Simulation summary

Within r²SCAN+rVV10, NH adsorbed on the α-cristobalite SiO2 (101) surface (4.9 single silanols nm⁻²) (adsorbed without dissociation, 0.61/nm²) (remark: this method missed its lab check; at best metastable, as a reacted form is lower in r2SCAN+rVV10) is found to have an adsorption energy, defined as E(adsorbate/surface) − E(surface) − E(free adsorbate) of -0.36 eV.